HSE run on Na2ZrF6 (P-31m), neutral Ar interstitial, 27-atom cell, from the pure elements (remark: doubtful: it includes the strain energy of another functional's geometry) finished: E_f = 2.1 eV